Computed values

At the r2SCAN+rVV10 level, Zr at the Zn position in ordered Mg0.5Zn0.5Se (space group P-4m2) (chemically ordered alloy) shows a dNN(Zr–Se) at q = +1 of 2.61 Å, a displacement of Zr from the lattice site in charge state +1 of 0.02 Å, a dNN(Zr–Se) at q = 0 of 2.69 Å and a displacement of Zr from the lattice site in charge state 0 of 0.01 Å.